{"compound": "Au3Sc3S3Te2Se", "space_group": "Cm", "method": "DFT (PBEsol)", "density [g/cm³]": 7.011, "mean distance to the nearest neighbour [Å]": 2.492, "lattice constant a [Å]": 6.749, "lattice constant b [Å]": 14.28, "lattice constant c [Å]": 5.728, "β of the conventional cell [°]": 97.08}
{"compound": "ordered TiTa₀.₅Nb₀.₅CuAl₅", "space_group": "I4/mmm, tetragonal", "method": "DFT (r2SCAN)", "density [g/cm³]": 5.144, "mean distance to the nearest neighbour [Å]": 2.662, "lattice constant a [Å]": 5.369, "lattice constant c [Å]": 17.17, "mean distance from the Cu site to its 12 nearest neighbours [Å]": 2.791}
{"compound": "VCrNi₁₂In₂", "space_group": "I4/mmm, tetragonal", "method": "DFT (r2SCAN)", "density [g/cm³]": 9.162, "mean distance to the nearest neighbour [Å]": 2.481, "lattice constant a [Å]": 5.115, "lattice constant c [Å]": 14.37, "mean distance from the Cr site to its 12 nearest neighbours [Å]": 2.496}
{"compound": "Ga₂Al₃B₃P₈", "space_group": "P6̄m2, hexagonal", "method": "r2SCAN+D3(BJ)", "density [g/cm³]": 3.068, "mean distance to the nearest neighbour [Å]": 2.177, "lattice constant a [Å]": 3.513, "lattice constant c [Å]": 25.35, "mean distance from the P site to its 3 nearest neighbours [Å]": 2.199}